Computed values

- CoAlSi in F-43m, neutral Si vacancy, 24-atom cell, from the pure elements: PBEsol defect formation energy 3.30 eV
- FeO<sub>6</sub>Rb<sub>2</sub>Se<sub>2</sub> in R-3m, #166, neutral Fe<sub>Se</sub>, 44-atom cell, chemical potentials of the pure elements: r²SCAN+rVV10 (remark: doubtful: it includes the strain energy of another functional's geometry) defect formation energy -0.66 eV
- BaSrPt8B2 in P6/mmm, neutral Pt-on-B antisite, 36-atom cell, from the pure elements: PBEsol defect formation energy 3.36 eV
- Mg<sub>3</sub>Pd<sub>2</sub>RhY<sub>3</sub> in P31m, #157, neutral Mg<sub>i</sub>, 27-atom cell, chemical potentials of the pure elements: r2SCAN defect formation energy 2.74 eV